compound; symmetry; case; theory; remark; change in the relaxed work of separation per Ge atom (its segregation energy from the crystal to the new surface, negative if it embrittles) [eV]; relative change in the relaxed work of separation (from the pure crystal's) [%]; relaxed work of separation (both faces together) [J/m²]
MoSi2; I4/mmm, no. 139; cleavage along a (001) plane doped with Ge at Si sites, C11b structure with 2.44 Ge atoms per nm² (equivalently 1 per 4 2D primitive cells), neutral cell, separation between planes 1.33 Å apart, both cleavage faces terminated by Si; r2SCAN+rVV10 on r2SCAN geometries; not checked against measurements; -0.84; -6.0; 5.15